DFT results

When cubic titanium nitride (TiN) (Fm-3m) (strained along the (111) plane normal, no lateral cell relaxation) is calculated with r2SCAN (remark: past the first instability in r2SCAN), the distance between the Ti-N neighbours that the load stretches most (at 51% tensile strain) is 2.527 Å.